Simulation summary

optB88-vdW//rev-vdW-DF2 gives Al(CH3)2* + RuOF4* → Al(CH3)2F* + RuOF3* on Ru(0001) (remark: the same calculation in rev-vdW-DF2 missed its lab check; no saddle, as the path falls straight to the products; a reactant or product has no intact minimum; further bonds break past the saddle; the top lies below the separated reactants or products) a forward barrier on the proposed reaction coordinate, measured from the reactants adsorbed apart from each other of -0.12 eV.